Computed values

* Zr3TaSe8 in C2/m, sheet, 1 layer: r2SCAN+D3(BJ) calculated band gap 0.00 eV
* Nb3S4 (niobium sulfide) in P63/m, hexagonal, platinum substitutional on niobium, substitution level 1/12: DFT-r2SCAN lattice constant a 9.755 Å, lattice constant c 3.405 Å, mean distance from the doped site to its 8 nearest neighbours 2.698 Å, change in volume per atom 1.872 %